AuSn$_{4}$ (space group I4$_{1}$/a), (103) face, terminated by AuSn over Sn / r2SCAN / surface energy: 0.4 J m-2
calcite-type InBO$_{3}$ (space group R$\bar{3}$c), (01$\bar{1}$2) face, terminated by a half-occupied layer of BO over O / r2SCAN / surface energy: 1.2 J m-2
YFe$_{2}$Ge$_{2}$ (space group I4/mmm), (101) face, terminated by a half-occupied layer of Y over Fe / r2SCAN / surface energy: 1.7 J m-2
ScCo6Ge6 (space group P-62m), (0001) surface, ending in half a plane of Ge over Ge / r2SCAN / surface energy: 1.7 J m-2
Sr3Pd2Sn4 (space group C2/m), (001) surface, ending in Sr over Sn / r2SCAN / surface energy: 0.6 J m-2
CsCl-type TaRu, (100) face, terminated by a half-occupied layer of Ru over Ta / r2SCAN / surface energy: 2.5 J m-2
Ti$_{3}$SiN (space group Cmcm), (010) face, terminated by Si over 2 Ti / r2SCAN / surface energy: 2.6 J m-2
SrPt$_{2}$S$_{4}$ (space group P2$_{1}$/m), (010) face, terminated by a half-occupied layer of PtS$_{2}$ over SrPtS$_{2}$, PtS$_{2}$ and SrPtS$_{2}$ / r2SCAN / surface energy: 0.9 J m-2
DySb (space group Fm$\bar{3}$m), (111) face, terminated by a half-occupied layer of Dy over Sb / r²SCAN+rVV10 / surface energy: 1.7 J m-2
RbInS$_{2}$ (space group C2/c), (001) face, terminated by S over Rb / r²SCAN+rVV10 / surface energy: 0.3 J m-2
shandite-type Ni$_{3}$In$_{2}$S$_{2}$, (10$\bar{1}$1) face, terminated by a half-occupied layer of NiIn over S / r2SCAN / surface energy: 1.0 J m-2
Hf$_{2}$Ti$_{2}$N$_{3}$ (space group C2/m), (31$\bar{1}$) face, terminated by Ti over Hf$_{2}$N$_{3}$ / r2SCAN / surface energy: 1.7 J m-2
AgInS$_{2}$ (space group R$\bar{3}$m), (10$\bar{1}$4) face, terminated by AgInS$_{2}$ over AgInS$_{2}$ / r2SCAN / surface energy: 0.4 J m-2
Ir$_{3}$Ge$_{7}$ (space group Im$\bar{3}$m), (100) face, terminated by Ir (out of IrGe$_{4}$) over a half-occupied layer of Ge, 4 Ge (out of IrGe$_{4}$) and Ir$_{4}$Ge$_{4}$ / r2SCAN / surface energy: 1.3 J m-2
IrCuZn$_{2}$ (space group P4/mmm), (100) face, terminated by a half-occupied layer of CuZn over IrZn / r2SCAN / surface energy: 1.9 J m-2
Bi$_{4}$In$_{2}$S$_{9}$ (space group P$\bar{3}$c1), (01$\bar{1}$2) face, terminated by S over 2 S / r²SCAN+rVV10 / surface energy: 0.4 J m-2
MnU$_{2}$N$_{3}$ (space group Immm), (101) face, terminated by U over N / r2SCAN / surface energy: 1.8 J m-2
LaInTeO$_{6}$ (space group P312), (11$\bar{2}$2) face, terminated by O over O / r2SCAN / surface energy: 1.1 J m-2
Pd$_{2}$OCl$_{2}$ (space group I4$_{1}$/amd), (101) face, terminated by a half-occupied layer of Pd over Cl / r2SCAN / surface energy: 0.7 J m-2
BaMg$_{2}$Ag$_{4}$ (space group I4/mmm), (100) face, terminated by 2 Ag over BaMg$_{2}$ / r2SCAN / surface energy: 0.8 J m-2
Ni3B (space group Pnma), (010) surface, ending in Ni over NiB / r2SCAN / surface energy: 2.7 J m-2
Rh$_{2}$WO$_{6}$ (space group P4$_{2}$/mnm), (001) face, terminated by Rh over 2 O / r2SCAN / surface energy: 1.6 J m-2
Sr2N (space group R-3m), (10-110) surface, ending in Sr over N / r²SCAN+rVV10 / surface energy: 0.5 J m-2
HfGe$_{2}$F$_{8}$ (space group C2/m), (001) face, terminated by Ge over F / r²SCAN+rVV10 / surface energy: 0.1 J m-2